Compound	Symmetry	Case	Functional	Remark	Result
HfPt2Ga	#194	+0.75% equibiaxial strain in (11-20)	HISS	-	volume 17.0 Å³/atom
SrH4O2BrCl	#8	-	DFT-PBEsol	doubtful	density 2.475 g/cm³; lattice constant a 8.039 Å; β of the conventional cell 103.3 °
ZnGa2SiN4	#25	-	PBE0	-	calculated smallest direct gap 3.229 eV
AuPt	P-6m2	-	N12	-	lowest optical phonon at the zone centre (negative if imaginary) 117.3 cm⁻¹
Na2SiP2	#72	-	DFT-r2SCAN	-	density 2.077 g/cm³; mean distance to the nearest neighbour 2.510 Å; lattice constant a 6.357 Å; lattice constant b 11.43 Å; lattice constant c 5.986 Å; mean distance from the Na site to its 10 nearest neighbours 3.210 Å
RuAg3	#187	constrained to the RuRh3 lattice	DFT-PBEsol	-	mean distance to the nearest neighbour 2.649 Å; mean distance from the Ag site to its 12 nearest neighbours 2.674 Å
PdAuIn2	#164	-	DFT-r2SCAN	-	lowest optical phonon at the zone centre (negative if imaginary) 88.55 cm⁻¹
GaAl3N4	#38	-1.5% equibiaxial strain in (001)	PET-OMAD-S (machine-learned potential)	-	volume 10.6 Å³/atom